Hf2Co6B, (111)-oriented film, ≈9-Å-thick layer, indices in the ordered crystal's lattice basis / vdW-DF-cx / work function: 4.65 eV
Sc4ZrRu5 [P4/mmm], (110) surface, 4.5 Å film / DFT (LDA) / work function: 3.62 eV
tetragonal ZrPd5Zn4(101) surface [P4/mmm, No. 123], 11.8 Å thin film / DFT-PBEsol / work function: 4.30 eV
HfZrTi2Se8, 2D slab / DFT-PBEsol / work function: 5.33 eV
orthorhombic Ir3Ni(110) surface [Pmmm, No. 47], 4.4 Å thin film / DFT (LDA) / work function: 5.29 eV
rhombohedral MgYPd4Sn2(11-20) surface [R-3m, No. 166], 6.9 Å thin film / DFT (r2SCAN) / work function: 4.05 eV
hexagonal Mg4PtPdGe2(11-20) surface [P-6m2, No. 187], 10.9 Å thin film / DFT (r2SCAN) / work function: 4.18 eV
monoclinic Ca2Au2Al(100) surface [C2/c, No. 15], 9.8 Å thin film / hybrid DFT (HSE06) (remark: doubtful) / work function: 2.80 eV
monoclinic Y6CSe5(010) surface [C2/m, No. 12], 11.9 Å thin film / DFT (r2SCAN) / work function: 2.78 eV
tetragonal V3Cr5(110) surface [P4/mmm, No. 123], 8.1 Å thin film / hybrid DFT (HSE06) / work function: 4.84 eV
cubic La2NiGa6(111) surface [Fm-3m, No. 225], 15.3 Å thin film / r2SCAN+rVV10 / work function: 4.00 eV
monoclinic Pd6AuSb2(010) surface [C2/m, No. 12], 8.3 Å thin film / DFT (r2SCAN) / work function: 4.78 eV